clean Ru(0001) surface, Cl atom (bonded to Nb, and to 2 Ru of the surface; one of 2 alike) of intact adsorbed NbCl5, coverage = 0.99/nm2 by r2SCAN ΔSCF on r2SCAN+rVV10 geometries (remark: not checked against measurements) => Cl 2p3/2 XPS chemical shift from Cl in the 2.32 Å Cl–Nb bond of gas-phase NbCl₅ (work function of the adsorbate-free surface added) -1.55 eV, initial-state part of the Cl 2p3/2 shift (relative to Cl bonded to Nb in gaseous NbCl5, 2.32 Å from its heavy neighbour, after adding the adsorbate-free surface's work function) 0.93 eV, final-state (screening) part of the Cl 2p3/2 shift (relative to Cl bonded to Nb in gaseous NbCl5, 2.32 Å from its heavy neighbour, after adding the adsorbate-free surface's work function) -2.48 eV
α-cristobalite SiO2(101) with 4.9 single silanols per nm², Cl atom (in Cl2HOZr; bonded to Zr; one of 2 alike) of the adsorbed product of the step O-ZrCl3* + H2O → O-ZrCl2(OH)* + HCl (earlier: ZrCl4 binds at O-H and loses Cl as HCl), coverage 0.61 per nm² by r2SCAN ΔSCF on r2SCAN+rVV10 geometries (remark: not checked against measurements; the product may have lower forms) => Cl 2p3/2 BE shift (reference: Cl attached to Zr in ZrCl₄ vapor) -1.83 eV, initial-state contribution to the Cl 2p3/2 core-level shift relative to Cl bonded to Zr in gas-phase ZrCl₄ -1.37 eV, Cl 2p3/2 final-state shift (screening part only) vs. Zr-bonded Cl in ZrCl₄(g) -0.46 eV